Crystal; Space group; Case; Method; Result; lab value
NbI2Cl3; P21; -; hybrid DFT (HSE06); calculated energy gap 2.37 eV; -
Ti2O3(CNO)2; P-1; -; r2SCAN+D4; average volume per atom 13.1 Å^3/atom; -
Ni2GeP5; C2/m; -; r2SCAN, from the Fermi surface; mean plasma frequency 2.53 eV; -
Si3P2; C2/m; -; hybrid DFT (HSE06); calculated energy gap 0.57 eV; -
B3 BeS; -; -; hybrid DFT (HSE06); "calculated direct band gap 6.81 eV; density 2.38 g/cc; formation energy ΔEcp relative to the most competing phases -1197 meV atom⁻¹"; density 2.36 g/cm³ (cubic, 298 K)
α-CsPbCl3; -; -; hybrid DFT (HSE06); calculated energy gap 2.65 eV; -
SrCa2MoO6; R3; ISPIN = 1; DFT (r2SCAN); average volume per atom 14.2 Å^3/atom; -
Pd3Pt2ZnSe; Pmm2; -; DFT-PBEsol; average volume per atom 15.4 Å^3/atom; -
Ba3Ti3O6(BO3)2; P-62m; -; DFT (r2SCAN); "electron DOS mass 1.46 m_e; minimum directional electron effective mass 0.58 m_e; heaviest principal electron mass 2.83 m_e; energy separation to the next conduction band at the CBM 0.55 eV; valence-band DOS effective mass 9.41 m_e; smallest principal effective mass of holes 2.58 m_e"; -
hexagonal perovskite Ba5Nb4O15; -; -; hybrid DFT (HSE06); calculated energy gap 4.15 eV; band gap 3.85 eV (layered perovskite)
Bi2TeS2; R3m; -; r2SCAN+D4; "electron DOS mass 0.334 m_e; minimum directional electron effective mass 0.233 m_e; heaviest principal electron mass 0.983 m_e; energy separation to the next conduction band at the CBM 0.94 eV; valence-band DOS effective mass 1.828 m_e; smallest principal effective mass of holes 0.69 m_e"; -
Ti2SnO5; P21/c; -; hybrid DFT (HSE06); calculated direct band gap 2.97 eV; -
AgTaO3; Pm-3m; -; r2SCAN+rVV10, averaged at 300 K; avg. mh* 1.921 m_e; -
YPaAl2C3; P2/m; -; DFT (r2SCAN); "degree of current spin polarization (negative when minority-spin dominated) 0.0 %; min. plasma freq. over all directions 1.13 eV; maximum plasma frequency over all directions 3.02 eV; ρ0λ 46.5 10⁻¹⁶ Ω m²; resistivity times electron mean free path along the axis where the product is smallest 30.0 10⁻¹⁶ Ω m²; ρλ along the worst axis 110.8 10⁻¹⁶ Ω m²"; -
SI2; P42nm; -; DFT (r2SCAN); "density 4.05 g/cc; cohesive energy per atom 1.71 eV/atom"; -
BaPt5Si; P4/mmm; -; time-dependent LDA; main peak position of the TDDFT energy-loss function 29.8 eV; -